Computed values

* Ga3Li3Pd2 (R3m): r2SCAN meta-GGA mean Bader basin volume V_Bader of Li 3.3 Å3, mean Bader basin volume V_Bader of Pd 23.9 Å3, mean Bader basin volume V_Bader of Ga 18.1 Å3
* CoDy3GaS7 (P6_3): r2SCAN meta-GGA electron effective mass m* 7.20 m₀